KTlI2 (R3m), +1.5% uniaxial strain along [11-20] by PBEsol -> average volume per atom 42.5 A^3/atom
Ir3Sn2Pb (R32) by PBEsol -> aggregate compressional wave velocity VP 4.082 km/s, polycrystalline shear wave velocity 1.994 km/s, Debye temperature (elastic) 246.8 K
CdGaZn2Li (I-4m2) by r2SCAN -> lowest q = 0 optical phonon frequency ν_opt (minus sign if imaginary) 62.69 cm-1
Ge3Si2C (I-4m2), at 5 GPa by r2SCAN -> theoretical band-gap energy 0.00 eV
Cd2SiO4 (P-3m1), on the lattice of Zn2SiO4 by LDA -> theoretical Eg (direct) 2.443 eV
In2LiSbTe2 (I-4m2), -0.75% biaxial strain in the (110) plane by HSE06 -> unit-cell parameter a 4.561 Å, cell length c 19.33 Å, density ρ 5.067 g cm⁻³, mean nearest-neighbor separation 2.776 Å, minimum distance from Li to its nearest neighbors 2.743 Å, maximum first-shell Li–neighbour separation r_max 2.743 Å
LaAuZn2Sn (I4mm), on the lattice of SrAuZn2Sn by vdW-DF3-opt1 -> theoretical band-gap energy 0.00 eV
InZn2Ti3 (P4/mmm) by r2SCAN -> lowest q = 0 optical phonon frequency ν_opt (minus sign if imaginary) 86.46 cm-1
Sr6AlFeO2 (Fm-3m) by LDA (remark: doubtful) -> formation enthalpy -0.97 eV/atom
Zn2AgSrSi2 (P-3m1) by optB86b-vdW -> density of states within about 0.2 eV of the Fermi energy 0.452 states/eV per atom
GaZn2CuSr (Imm2) by r2SCAN -> density of states within about 0.2 eV of the Fermi energy 0.472 states/eV per atom, direction-averaged Drude plasma frequency 5.766 eV, orientationally averaged ρλ figure of merit 11.58 10⁻¹⁶ Ω m²
MgCu2SiS4 (Pmn21), +1.5% biaxial strain in the (001) plane by PBEsol -> lowest q = 0 optical phonon frequency ν_opt (minus sign if imaginary) 58.17 cm-1, orientationally averaged electronic relative permittivity εr,∞ 6.875, static refractive index n(0) averaged over directions 2.622
YAl2Ga2 (I4/mmm) by WC -> density of states within about 0.2 eV of the Fermi energy 0.550 states/eV per atom
MnCr3Hf2 (R-3m), +2.4% uniaxial strain along [11-20] by PBEsol -> average volume per atom 14.2 A^3/atom
InNi2Sb (P-6m2) by PBEsol -> C13 91.74 GPa, C33 194.4 GPa, C44 80.36 GPa, direction-averaged Drude plasma frequency 6.311 eV, ħω_p,ab 7.155 eV, free-carrier plasma energy in the c direction 4.134 eV
AlGa2InAs4 (Amm2) by HSE06 -> formation enthalpy -0.47 eV/atom